DFT results

monoclinic ZrO2 (P21/c, #14), (010) surface, 10.5 Å slab by DFT-PBE → surface energy σ 2.18 J m⁻²; vs experiment: ZrO2 (monoclinic, P21/c): mean surface energy 3.4 J/m² (surface enthalpy, anhydrous surface, averaged over facets, calorimetry on nanoparticles)